Computed values

At the DFT (LDA) level, BSi2As [I-42d] (at 1.5 GPa) shows a V/N of 15.6 Å^3/atom.
At the DFT (r2SCAN) level, orthorhombic Pb2HfGeO8 [Imm2, no. 44] shows a V/N of 12.4 Å^3/atom.
According to DFT-PBEsol, tetragonal TlLi2I3 [P-4m2, no. 115] (under an applied pressure of 3 GPa) has a V/N of 29.1 Å^3/atom.
At the DFT-PBEsol level, CsCl-type InPd ((111) biaxial strain, ε = -1%) shows a V/N of 16.9 Å^3/atom.